Computed values

Formula, Case, Theory, Remark, Result
the reaction Rh(CH2CHCH2)(CO)2* → Rh(CH2CHCH)(CO)2* + H* on Rh(211) precovered with 7.5 NH per nm², 1.07 nm² cell, harmonic transition-state theory on r2SCAN+rVV10//rev-vdW-DF2, "the same calculation in rev-vdW-DF2 missed its lab check on clean surfaces' barriers; the layer rearranges into a higher form than its reference, and a lower one may exist; the slab's lower magnetic state isn't used; may be too fast, as any rise to the separated fragments isn't counted", "log10 of the forward rate constant in s⁻¹ (200 °C) 2.3; log10 of the forward rate constant in s⁻¹ (300 °C) 4.2; log10 of the forward rate constant in s⁻¹ (400 °C) 5.4; log10 of the reaction probability per collision from the gas (300 °C, if the layer doesn't block it) 0.0"
the reaction O2* → 2 O* on Ir(211) precovered with 1.6 (Cp) per nm², 1.82 nm² cell, harmonic transition-state theory on r2SCAN+rVV10//rev-vdW-DF2, the same calculation in rev-vdW-DF2 missed its lab check on clean surfaces' barriers, "log10 of the forward rate constant in s⁻¹ (200 °C) 12.6; log10 of the forward rate constant in s⁻¹ (300 °C) 12.7; log10 of the forward rate constant in s⁻¹ (400 °C) 12.7; log10 of the backward rate constant in s⁻¹ (300 °C, per site at unit coverages) -11.4"